* aqueous oxidation of the Si-H bond of Si(BH3⁻)(SiH3)(OH)-H (a cluster model of silicon with boron) by HO2⁻, explicit solvation by 3 extra waters, 1 molar etchant, oxidation in more than one elementary step: ωB97M-V/SMD//B3LYP-D4 (remark: this method missed its lab check; continuum solvation is poor at so high a charge) Gibbs free energy of activation ΔG‡ at 25 °C for the greatest climb from the reactants or any previously reached minimum 92.3 kJ mol⁻¹, log10 k (Eyring, per bond, k in s⁻¹, 25 °C, 1 M etchant) -3.4, dilute-limit log k at 25 °C (k = second-order Eyring rate constant per bond in M⁻¹ s⁻¹) -3.4
* initial intermediate in aqueous-phase Ga–O bond breaking by H$_3$PO$_4$ in the GaF$_2$(H$_2$O)–OGa(OH)$_2$(H$_2$O) cluster model of Ga$_2$O$_3$, 3 further explicit waters, etchant at 1 mol/L, a path on which the metal first binds the new group; at this point: with the bond whole and a new group other than water on the metal: ωB97M-V/SMD//B3LYP-D4 Wiberg bond index of the Ga–O bond to the leaving group 0.44, net atomic charge of the gallium centre from intrinsic atomic orbitals 1.38 e, q$_{IAO}$(leaving O) -0.81 e
* a-SiC:H (42 at.% H, Si$_{40}$C$_{44}$H$_{60}$), one Xe atom, one amorphous cell, at the diffusion path's bottleneck, nearest atom 1.45 Å from its center in the gas-free matrix, minimum penetrant–matrix distance Xe–H 2.53 Å: PBE0-D3(BJ) on r²SCAN+rVV10 geometries (remark: not checked against measurements; the glass is a bond-switching model) E$_{TS}$ − E$_{gas}$ for permeation (TS: highest point of the easiest path through the glass, gas: free-gas reference state) 1.87 eV, diffusion energy barrier ΔE$_{diff}$ (top of the easiest pathway through the glass, with the lowest-energy site as zero) 1.91 eV
* gaseous RhMeCl, name: chloro(methyl)rhodium: binary-encounter-Bethe (BEB) theory on Hartree-Fock orbitals with an ωB97M-V threshold (remark: not checked against measurements; Hartree-Fock's electronic state may differ from DFT's) maximum total electron-impact ionization cross section 12.0 Å², E(σ$_{max}$) for electron-impact ionization 74 eV
* F-terminated amorphous Al$_2$O$_3$ (7.2 F nm⁻²), reaction F* + aniline → NHPh* + HF, surface cell area 1.11 nm², p = 10 Pa: transition-state theory on HSE06-D3(BJ)//r²SCAN+rVV10 (remark: r2SCAN+rVV10 missed its lab check on sticking probabilities; one patch of a glass that a learned potential made; the slab has a lower form) log10(k$_{rev}$/s⁻¹) at 250 °C 11.8, decadic logarithm of the reaction probability per incident molecule at 250 °C -7.0
* methanol molecule adsorbed on the clean (110) surface of RuO$_2$, molecular adsorbate, areal density 0.85 nm⁻²: RPBE (remark: the slab's magnetism is unchecked) min. d(O–Ru), adsorbate O to surface Ru 2.23 Å
* decomposition of surface-bound MoF$_6$ to surface-bound MoF$_5$ and F on Mo(110) with 10.7 coadsorbed NH per nm², surface cell area 1.12 nm²: rev-vdW-DF2 (remark: DFT didn't follow the whole path) breaking Mo-F bond distance at the TS 2.38 Å, modulus of the imaginary harmonic frequency of the transition structure on a rigid slab 122 cm^-1, Q$_{ads}$^TS (Bader, net) -2.14 e, ZPE difference between transition state and initial state 0.03 eV
* breakup of surface-bound SiClF$_3$ into surface-bound SiF$_3$ and Cl fragments on (021)-oriented, Si-terminated C49 TiSi$_2$ (crystal axes chosen so that a < c < b): rev-vdW-DF2 (remark: this method missed its lab check; the saddle is mainly another motion than the bond's breaking) transition-state energy relative to the adsorbed reactant 0.39 eV, transition-state energy relative to the gas-phase reactant 0.15 eV